{"formula": "bare RuAl(110)", "case": "Co atom (in C10H9Co2O4; bonded to 4 C and Co, and to 2 Al and Ru of the surface) of reacted dicobalt hexacarbonyl tert-butylacetylene (split into C10H9Co2O4 (on Al and Ru), 2 × CO (on Ru) and H (on Ru)), coverage 1.00 per nm²", "xc": "PBEsol ΔSCF on r²SCAN+rVV10 geometries", "remark": "its lab check passed, but had no case like this; its calibration, in a metal, may not carry over; other products may be lower; less sure for a transition metal in a compound", "Co 2p3/2 binding energy (referenced to the Fermi level, calibrated to one measured line) [eV]": 779.47}
{"formula": "adsorbate-free (111) surface of CoSi₂ with Si/Co/Si as its top three atomic layers", "case": "surface Co atom (bonded to 7 Si, and to Zn of the adsorbate; 0.6 Å below the adsorbate-free surface's top heavy atom) beside reacted ZnMe2 (split into CH3Zn (on Co) and CH3 (on Si)), 0.91 nm⁻² coverage", "xc": "PBEsol ΔSCF on r²SCAN+rVV10 geometries", "remark": "its lab check passed, but had no case like this; its calibration, in a metal, may not carry over; other products may be lower", "Co 2p3/2 binding energy (referenced to the Fermi level, calibrated to one measured line) [eV]": 778.46}
{"formula": "gaseous tris(acetylacetonato)cobalt (Co(acac)3)", "case": "Co atom (bonded to 6 O), molecule in isolation", "xc": "r²SCAN ΔSCF on r²SCAN+rVV10 geometries", "remark": "its calibration, in a metal, may not carry over; functionals disagree widely; less sure for a transition metal in a compound", "Co 2p3/2 BE (vs. E_vac, one-point calibration to experiment) [eV]": 786.63}
{"formula": "bare Mo(110)", "case": "Co atom (in C6H5CoO; bonded to 6 C, and to 2 Mo of the surface) of the adsorbed product of the step CoCp(CO)2 → Co(C5H5)(CO)* + CO*, coverage 0.89 per nm²", "xc": "PBEsol ΔSCF on r²SCAN+rVV10 geometries", "remark": "its lab check passed, but had no case like this; its calibration, in a metal, may not carry over; the product may have lower forms; less sure for a transition metal in a compound", "Co 2p3/2 binding energy (referenced to the Fermi level, calibrated to one measured line) [eV]": 778.89}
{"formula": "bare Co(0001)", "case": "surface Co atom (bonded to H and 9 Co; level with the adsorbate-free surface's top heavy atom; one of 2 alike) beside reacted H2 (split into 2 × H (on Co)), coverage 1.19 per nm²", "xc": "r²SCAN ΔSCF on r²SCAN+rVV10 geometries", "remark": "its calibration, in a metal, may not carry over; other products may be lower; about the mean of a spin-split line", "Co 2p3/2 binding energy (referenced to the Fermi level, calibrated to one measured line) [eV]": 778.36}
{"formula": "clean Rh(111)", "case": "Co atom (in C2CoNO3; bonded to N and 2 C, and to 3 Rh of the surface) of reacted Co(CO)3(NO) (split into C2CoNO3 (on Rh) and CO (on Rh)), 1.01 nm⁻² coverage", "xc": "r²SCAN ΔSCF on r²SCAN+rVV10 geometries", "remark": "its lab check passed, but had no case like this; its calibration, in a metal, may not carry over; other products may be lower; less sure for a transition metal in a compound", "Co 2p3/2 binding energy (referenced to the Fermi level, calibrated to one measured line) [eV]": 779.05}
{"formula": "Ru(0001), with a full layer of H in fcc hollows", "case": "Co atom (in C3H2CoNO4; bonded to H, 3 C and N, and to Ru of the surface) of reacted Co(CO)3(NO) (turned into C3HCoNO4 (with H from the slab, on H and Ru)), coverage 0.99 per nm²", "xc": "RPBE ΔSCF on r²SCAN+rVV10 geometries", "remark": "its lab check passed, but had no case like this; its calibration, in a metal, may not carry over; other products may be lower; less sure for a transition metal in a compound", "Co 2p3/2 binding energy (referenced to the Fermi level, calibrated to one measured line) [eV]": 780.07}